{"compound": "lone Mo adatom at a step of Cu(100) whose edge runs along a close-packed row", "method": "r2SCAN+rVV10", "remark": "this method missed its lab check on metal adatoms; the adatom is metastable, as it's lower once it enters or rearranges the surface", "E_ads(step foot) relative to the gas-phase atom (negative = exothermic) [eV]": -3.304}
{"compound": "single Ru adatom at the triangular-microfacet B-type step edge of Ru(0001), Cu-substituted at every third edge site", "method": "r2SCAN+rVV10", "remark": "this method missed its lab check on metal adatoms; the program warned about an electronic state; functionals disagree on its spin; the slab's magnetism may be an artefact; the added element's arrangement is assumed", "E_ads(step foot) relative to the gas-phase atom (negative = exothermic) [eV]": -5.809}
{"compound": "single ruthenium adatom at an A-type step, with its square microfacet, on Ir(111)", "method": "r2SCAN+rVV10", "remark": "this method missed its lab check on metal adatoms; functionals disagree on its spin", "E_ads(step foot) relative to the gas-phase atom (negative = exothermic) [eV]": -6.487}